DFT results

compound  symmetry  case  theory  result
rhombohedral Sr4MnRe2O12  #166  -  r2SCAN+U shifted to the HSE06 gap  n_⊥c (λ = 589 nm) 1.92; c-axis refractive index at 589 nm 2.38
C6H8N2O6  P-1  -  r2SCAN+rVV10  stiffness matrix element C11 61.8 GPa; stiffness matrix element C12 21.6 GPa; stiffness matrix element C13 22.6 GPa; stiffness matrix element C22 34.2 GPa; stiffness matrix element C23 9.8 GPa; stiffness matrix element C33 21.4 GPa
rhombohedral KSr3PtO6  #167  -  r2SCAN meta-GGA  mean atomic spin moment of platinum including its induced spin density 0.99 Bohr magnetons
tetragonal VMnFe2  #123  -  r2SCAN meta-GGA  unscreened intraband plasma energy 4.33 eV; smallest eigenvalue of the unscreened plasma frequency tensor 4.24 eV; lowest plasmon energy 12.83 eV; total solar absorptance of an opaque surface 39 %; luminous transmittance T_lum for a 10 nm thin film 15 %; width of the energy range where the principal components of Re ε differ in sign 0.00 eV
tetragonal LaTiSb2  #129  -  r2SCAN+rVV10  Sb 5s orbital occupancy per atom 1.6; occupied Sb 5s band center relative to the Fermi level -9.63 eV; Sb 5p orbital occupancy per atom 3.5; occupied Sb 5p band center relative to the Fermi level -3.00 eV
Li2CdFeF6  P1  -  r2SCAN+U  Li–F nearest-neighbor distance 1.90 Å; Fe–F nearest-neighbor distance 1.99 Å; Cd–F nearest-neighbor distance 2.17 Å
cubic K6EuI8  #225  -  r2SCAN+rVV10  absolute local spin moment on Eu including SOC 6.92 Bohr magnetons; total spin magnetization with SOC 6.98 μB per formula unit
Na3IrF6  P21/c  -  HSE06 hybrid DFT  calculated band-gap energy 4.79 eV
Hf2NiRu  P4/mmm  -  r2SCAN meta-GGA  unscreened intraband plasma energy 3.53 eV; smallest eigenvalue of the unscreened plasma frequency tensor 3.21 eV; lowest plasmon energy 12.83 eV; total solar absorptance of an opaque surface 46 %; luminous transmittance T_lum for a 10 nm thin film 28 %; width of the energy range where the principal components of Re ε differ in sign 0.00 eV
monoclinic MgTa2Ir3Sb3  #9  -  r2SCAN with spin–orbit coupling  valence-band spin splitting 93 meV; spin-splitting energy ΔE (CB) 0.00 meV; k-linear conduction-band spin-splitting coefficient 0.14 eV Å
rhombohedral Ra3CeInS6  #167  -  r2SCAN+rVV10  calculated band-gap energy 0.86 eV
triclinic C11H15CuN3O5  #2  -  r2SCAN+rVV10  m*_DOS (electrons) 16 m_0; CB effective density of states at 300 K 1.5e+21 per cm³; energy separation to the next conduction band of the same spin 0.00 eV; separation between the spin-up and spin-down conduction band minima 0.76 eV; hole effective mass 28 m_0; hole DOS mass m_dh 12 m_0
tetragonal Mg3Rh2Ag  #123  -  r2SCAN meta-GGA  ε_2 at 0.5 eV excluding the intraband (Drude) term 44; ε_2 at 0.75 eV excluding the intraband (Drude) term 44; ε_2 at 1 eV excluding the intraband (Drude) term 46; ε_2 at 1.25 eV excluding the intraband (Drude) term 31; ε_2 at 1.5 eV excluding the intraband (Drude) term 23; ε_2 at 2 eV excluding the intraband (Drude) term 13
triclinic C24H16Cl4I2N4O4Ru2  #2  99Ru Mössbauer spectrum  r2SCAN+rVV10  δ(Ru) relative to metallic Ru -0.18 mm/s; eQV_zz(Ru) 0.96 mm/s; EFG V_zz (Ru) 12.4 ×10²¹ V/m²; η_Q(Ru) 0.21
orthorhombic CuCdVO4  #63  -  r2SCAN meta-GGA  Pugh's ratio B/G 3.24; v_l 5.43 km s⁻¹; shear sound velocity 2.54 km s⁻¹; average sound velocity 2.86 km s⁻¹; Θ_D 367 K; minimum lattice contribution to the thermal conductivity 1.1 W m⁻¹ K⁻¹
triclinic C14H20Cl4N2O4U  #2  -  r2SCAN+rVV10  N–H nearest-neighbor distance 1.04 Å; H–C nearest-neighbor distance 1.08 Å; C–O nearest-neighbor distance 1.43 Å; U–O nearest-neighbor distance 1.78 Å; H–Cl nearest-neighbor distance 2.66 Å; U–Cl nearest-neighbor distance 2.68 Å
hexagonal Rb6Ag2O  #186  -  r2SCAN meta-GGA  number of interstitial electrons per formula unit 0.07
tetragonal BaLaCo4P4  #123  -  r2SCAN meta-GGA  size of the La NMR quadrupolar coupling C_Q 13.3 MHz; La NQR frequency ν_NQR (highest line) 2.85 MHz; EFG V_zz (Co) -1.38 ×10²¹ V/m²; η_Q(Co) 0.20; size of the Co NMR quadrupolar coupling C_Q 14.1 MHz; Co NQR frequency ν_NQR (highest line) 3.00 MHz
monoclinic Sc6AgAl3  #11  -  r2SCAN meta-GGA  mean Bader charge on scandium atoms 1.23 e; mean Bader charge on silver atoms -2.01 e; mean Bader charge on aluminum atoms -1.78 e
rhombohedral CuAgAu4Zn2  #166  -  r2SCAN meta-GGA  Re ε_r at 633 nm wavelength -16; ε_2 at 633 nm 2.5
tetragonal Tl2TcBr5Cl  #107  -  r2SCAN+rVV10  absolute local spin moment on Tc including SOC 2.03 Bohr magnetons
monoclinic La6As2P3Se  #12  -  r2SCAN+rVV10  stiffness matrix element C46 -9.5 GPa
monoclinic Fe4Co  #12  -  r2SCAN meta-GGA  N_3d(E_F) of Fe in states/(eV·Fe atom) 0.41; N_3d(E_F) of Co in states/(eV·Co atom) 0.18
monoclinic AlTaO4  #12  -  r2SCAN meta-GGA  splitting of the top two valence bands 0.08 eV